Simulation summary

r2SCAN+rVV10 predicts that the reaction butanal → C4H7O* + H* (by C-H scission) on Co(0001) (clean surface) (surface cell area 0.84 nm²) has a Bader net atomic charge of the reacting Co at the saddle point of 0.03 e, a Bader net atomic charge of the reacting C at the saddle point of 0.43 e and a Bader net atomic charge of the reacting H at the saddle point of -0.09 e.